Formula, System, Theory, Remark, Result
Y2Si2O7 in non-crystalline form, "one Ar atom, at one cell's bottleneck, in a ring of 3 Y, 3 Si and 6 O atoms, centred 1.81 Å from the nearest atom of the undisturbed glass, closest contact Ar to O 2.54 Å, at the transition state", r2SCAN+rVV10, a learned potential made the glass; bonds of the glass change, maximum guest harmonic frequency in the frozen-host approximation 310 cm-1; 2nd highest harmonic frequency from the guest-only partial Hessian 220 cm-1
GeSe in non-crystalline form, "one H2O molecule, at one cell's lowest site, centred 2.63 Å from the nearest atom of the undisturbed glass, closest contact H to Se 2.17 Å, at rest", r2SCAN+rVV10, a learned potential made the glass, "guest harm. vib. freq. (7th highest, glass fixed) 280 cm-1; guest harm. vib. freq. (8th highest, glass fixed) 200 cm-1; guest harm. vib. freq. (9th highest, glass fixed) 170 cm-1"
InGaZnO4 in non-crystalline form, "one Ar atom, at one cell's bottleneck, centred 1.95 Å from the nearest atom of the undisturbed glass, closest contact Ar to O 2.51 Å, at the transition state", r2SCAN+rVV10, "a learned potential made the glass; bonds of the glass change; the gas only turns or shifts at the saddle; the barrier is only a lower bound for its path; a lower path may be missing; the top is approximate, as no saddle converged", maximum guest harmonic frequency in the frozen-host approximation 300 cm-1; 2nd highest harmonic frequency from the guest-only partial Hessian 280 cm-1
amorphous Ta3N5, "one triplet O2 molecule, at one cell's lowest site, centred 2.27 Å from the nearest atom of the undisturbed glass, closest contact O to Ta 2.28 Å, at rest", r2SCAN+rVV10, "a learned potential made the glass; the search can miss sites where the gas takes an electron or reacts; for the intact gas, which may also react with the glass; the gas is partly an ion, which semilocal DFT favours; some of the gas's spin passes to the glass", "maximum guest harmonic frequency in the frozen-host approximation 1220 cm-1; 2nd highest harmonic frequency from the guest-only partial Hessian 410 cm-1; ω_harm of the guest (3rd highest mode, fixed host) 300 cm-1; guest harm. vib. freq. (4th highest, glass fixed) 260 cm-1; guest harm. vib. freq. (5th highest, glass fixed) 200 cm-1; guest harm. vib. freq. (6th highest, glass fixed) 190 cm-1"
Al2SiO5 in non-crystalline form, "one H2O molecule, at one cell's bottleneck, in a ring of 5 Al, 3 Si and 8 O atoms, centred 1.45 Å from the nearest atom of the undisturbed glass, closest contact H to O 1.65 Å, at the transition state", r2SCAN+rVV10, "a learned potential made the glass; bonds of the glass change; for the intact gas, which may also react with the glass; one of the path's saddles is unconfirmed, so the barrier may be too low; a lower path may be missing", "maximum guest harmonic frequency in the frozen-host approximation 3280 cm-1; 2nd highest harmonic frequency from the guest-only partial Hessian 3160 cm-1; ω_harm of the guest (3rd highest mode, fixed host) 1620 cm-1; guest harm. vib. freq. (4th highest, glass fixed) 950 cm-1; guest harm. vib. freq. (5th highest, glass fixed) 840 cm-1; guest harm. vib. freq. (6th highest, glass fixed) 630 cm-1"
TiSi2O6 in non-crystalline form, "one Ar atom, at one cell's bottleneck, in a ring of 3 Ti, 3 Si and 6 O atoms, centred 2.11 Å from the nearest atom of the undisturbed glass, closest contact Ar to O 2.64 Å, at the transition state", r2SCAN+rVV10, a learned potential made the glass, maximum guest harmonic frequency in the frozen-host approximation 250 cm-1; 2nd highest harmonic frequency from the guest-only partial Hessian 210 cm-1
organosilicate glass (SiCOH) with one methyl group to each Si (modelled as Si22C22O33H66), "one Cl2 molecule, at one cell's lowest site, centred 2.24 Å from the nearest atom of the undisturbed glass, closest contact Cl to O 2.68 Å, at rest", r2SCAN+rVV10, "the glass is a bond-switching model; for the intact gas, which may also react with the glass", "maximum guest harmonic frequency in the frozen-host approximation 510 cm-1; 2nd highest harmonic frequency from the guest-only partial Hessian 140 cm-1; ω_harm of the guest (3rd highest mode, fixed host) 110 cm-1; guest harm. vib. freq. (4th highest, glass fixed) 90 cm-1; guest harm. vib. freq. (5th highest, glass fixed) 70 cm-1; guest harm. vib. freq. (6th highest, glass fixed) 60 cm-1"
HfAl2O5 in non-crystalline form, "one Ne atom, at one cell's lowest site, centred 2.37 Å from the nearest atom of the undisturbed glass, closest contact Ne to O 2.45 Å, at rest", r2SCAN+rVV10, a learned potential made the glass, "maximum guest harmonic frequency in the frozen-host approximation 280 cm-1; 2nd highest harmonic frequency from the guest-only partial Hessian 210 cm-1; ω_harm of the guest (3rd highest mode, fixed host) 140 cm-1"